Calculated properties

HSE06 ΔSCF on r2SCAN+rVV10 geometries gives a Si atom (in SiH3; bonded to 3 H, and to Si of the surface) of reacted SiH3(NEt2) (split into SiH3 (on Si) and C4H10N (on Si)) on bare (100)-oriented silicon surface with asymmetric dimers in a primitive (2×2) pattern (coverage 0.85 per nm²) (remark: its lab check passed, but had no case like this; other products may be lower) an E_B(Si 2p3/2) (adsorbate-free surface E_vac = 0, calibrated to one experimental line) of 104.97 eV and a Si 2p3/2 core-level shift with respect to the substrate line of 0.67 eV.